NaClF2 in P6_3/mmc; r2SCAN; nearest neighbours (Cl–F): 1.88 Å; nearest neighbours (Na–F): 2.34 Å
Sr2PdIn6 in P-3m1; r2SCAN; permittivity at 633 nm (ε1): -14; permittivity at 633 nm (ε2): 13
Sr3In2Ge4 in C2/m; r2SCAN; field gradient Vzz (In): 9.72 ×10²¹ V/m²; field gradient's asymmetry (In): 0.63; quadrupole coupling size (In): 181 MHz; highest NQR line (In): 29.2 MHz
CaVP2O7 in P-1; r²SCAN+U; Neel temperature: 4.4 K; mean field temperature: 38 K; Curie Weiss temperature: -32 K; magnon bandwidth: 3.8 meV; fastest magnon speed: 1.3 km/s; slowest magnon speed: 0.78 km/s
Rb2PuSi3O9 in P6_3/m; r2SCAN; sizes of spin moments (with spin-orbit coupling, Pu): 3.40 μB; net spin moment (with spin-orbit coupling): 3.84 μB per formula unit
NaSbP2S6 in P2_1; r2SCAN; hole mass (at 3° from [10−1]): 1.4 m_e; hole mass (at 24° from [101]): 2.8 m_e; hole mass (along b): 3.4 m_e
C26H26Cd2N4O10 in P-1; r²SCAN+rVV10; field gradient Vzz (Cd): -9.26 ×10²¹ V/m²; field gradient's asymmetry (Cd): 0.15
Cd2ZnSnF8 in Cmmm; r2SCAN; calculated band gap: 2.97 eV
BaRh3Ga2 in P6/mmm; r2SCAN; formation energy: -0.67 eV/atom
RbCeHgSe3 in Cmcm; r²SCAN+rVV10; mean Bader basin volume (Rb): 28.4 Å³; mean Bader basin volume (Ce): 21.0 Å³; mean Bader basin volume (Hg): 24.7 Å³; mean Bader basin volume (Se): 36.9 Å³
SrAu8Bi3 in R3m; r2SCAN; mean Bader basin volume (Sr): 17.7 Å³; mean Bader basin volume (Au): 21.1 Å³; mean Bader basin volume (Bi): 25.4 Å³
CdMn3Br8 in R-3m; r²SCAN+U+rVV10; electron effective mass: 0.46 m_e
Ag2MgSbS4 in I-4; r²SCAN+rVV10; resistivity times mean free path along worst axis: 225 ×10⁻¹⁶ Ω m²; spin polarisation of current: -46 %
Y2ON in R-3m; r2SCAN; shear modulus: 111 GPa; Young's modulus: 272 GPa; Poisson ratio: 0.22; density: 6.08 g/cm³; hydrostatic bulk modulus: 164 GPa; universal anisotropy index: 0.08
Zr5AuSb3 in P6_3/mcm; r2SCAN; interband ε2 (3 eV): 12; interband ε2 (5 eV): 14
Fr2YbF4 in I4/mmm; r2SCAN; formation energy: -3.35 eV/atom